DFT results

When the reaction IrCp(CO)2* → Ir(cyclo[CCHCHCHCH])(CO)2* + H* on Ir(211) precovered with 7.7 O per nm² (1.82 nm² cell) is calculated with r²SCAN+rVV10//rev-vdW-DF2 (remark: the same calculation in rev-vdW-DF2 missed its lab check on clean surfaces' barriers; an adsorbed state may be short-lived; further bonds break past the saddle), the activation energy from the adsorbed reactant is 0.56 eV.